Calculated properties

At the PET-OMat-S (machine-learned potential) level, a neutral Fe-on-V antisite in V6FeIr (Pm-3) (32-atom cell, from the pure elements) shows an E_f of 0.43 eV.